Calculated properties

compound	space group	case	functional	remark	result
ZrTiMo₂C₄ (zirconium titanium molybdenum carbide)	C2/m	(010)-oriented surface, 7.7 Å film	LDA	doubtful: it includes the strain energy of another functional's geometry	surface energy 3.44 J/m2
Ta5Nb2C7	R-3m	B substituting for C (site 2 of 4), 4.76% B	r²SCAN+SOC	-	density of states within about 0.4 eV of the Fermi level 0.313 states/eV per atom
YScO₃ (yttrium scandium oxide)	R3	neutral Sc vacancy (site 2 of 2), 30-atom cell, from the pure elements	PBEsol	-	formation energy 12.78 eV
TiNi₂Si₆ (titanium nickel silicide)	P-3m1	(10-10)-oriented surface, 6.4 Å film	HSEsol	-	work function 5.00 eV